With r2SCAN+rVV10, we obtain for a neutral B atom on Si's site in H-terminated 2×1 surface of 3C-SiC(001) (A = 1.52 nm² per surface cell) (remark: a carrier lies partly on the slab's underside; includes a rearrangement of the surface) a mean length of the B atom's bonds to the host (in the third atomic layer (under a dimer row)) of 1.63 Å.